DFT results

- Zr/Au(111) (single adatom): r2SCAN+rVV10 energy in the hcp hollow less that in the fcc hollow -0.028 eV